{"compound": "Si: silicon with 2 O and 1 H added, in charge state −1, structure 291cc4", "method": "PBEsol", "E_rel (start = 0) [eV]": -0.88}